DFT results

compound & symmetry & case & theory & E$_{strain}$ [meV atom⁻¹] & average in-plane normal stress (+ tensile, − compressive) [GPa] \\
\hline
BaMg2Bi2 & P-3m1 & -3% biaxial strain in the (0001) plane & PET-OMAD-S+D3(BJ) (machine-learned potential) & 12.70 & -2.218 \\